DFT results

* Ni [Fm-3m], freestanding 0.69-nm-thick (100)-oriented thin film, 4-layer slab: RPBE on rescaled PBEsol geometries (remark: this method missed its lab check on elements' work functions) electron work function 4.71 eV
* Sn-doped polar orthorhombic Hf0.5Zr0.5O2 (Pca2₁) with Sn on 6.25% of cation sites, coherent with the (111) plane of the polar phase at 0% biaxial strain, in its own most stable orientation, one SQS supercell (Hf15Zr15Sn2O64): r2SCAN+rVV10 (remark: not checked against measurements) energy relative to the polar o-phase (Pca2_1) film 0.0 meV per formula unit
* reaction SiH3CH3* → SiH2CH3* + H* on Si-terminated CoSi2(111) precovered with 1.8 PF3 per nm², slab cell with a surface area of 1.12 nm²: optB88-vdW//rev-vdW-DF2 (remark: not checked against measurements) Δ_rE for separately adsorbed species -0.55 eV
* a-In-Zn-O (cation ratio In:Zn = 1:2), O atom (bonded to 2 In and 2 Zn; 2.78 Å from the defect) at interstitial H (charge -1; as H on metal; nearest metals Zn at 1.8 Å, In at 2.0 Å, Zn at 2.8 Å, Zn at 3.0 Å and In at 3.0 Å): LAK on r2SCAN geometries (remark: such values missed their lab check; a learned potential made the glass; usually not the lowest form at this charge; the sign means little, as η is near 1) C_Q (e²qQ/h) of ¹⁷O -2.04 MHz
* galena (PbS) [Fm-3m], Zr_{Pb}: HSE06 + a hydrogenic model with r2SCAN's band mass (remark: spin-orbit coupling matters here, and is left out; less sure for a partly filled d or f shell; this method missed its lab check) (+1/+2) level relative to the valence band maximum 0.80 eV, (+1/+2) level's depth below the conduction band minimum 0.00 eV, (0/+1) level relative to the valence band maximum 0.80 eV, (0/+1) level's depth below the conduction band minimum 0.00 eV
* SnF4(s) [I4/mmm], etch reaction SnF4(s) + 3 Hacnac(g) → SnF(acnac)3(g) + 3 HF(g) (acnac = 4-iminopent-2-en-2-olate): ωB97M-V//r2SCAN+rVV10 (remark: only r2SCAN+rVV10 has a lab check's verdict) net reaction energy per atom removed 1.64 eV
* gas-phase dissociative ionization e⁻ + Ni(CO)2(NCMe) → Ni(CO)2 + MeCN⁺ + 2 e⁻, NCMe: acetonitrile: B2GP-PLYP-D3(BJ)//ωB97X-D3(BJ) (remark: not checked against measurements) thermochemical reaction threshold ΔE(0 K) 13.20 eV
* alpha-Al2O3, O_{i}-Ga_{Al} pair, charge +1, spin 1/2, about C1 symmetry, nucleus: O with 1 O at 1.32 Å and 2 Al at 1.88 to 2.03 Å, 1.32 Å from the atom with the most spin: DD-PBE0 on HSE06 geometries isotropic ¹⁷O hyperfine constant A_iso -30.2 MHz, A_dip(¹⁷O) (A∥ = A_iso + 2A_dip) -53.4 MHz, electric quadrupole interaction constant eQV_zz/h of O-17 -14.8 MHz, Voronoi spin population of the atom 0.270 electrons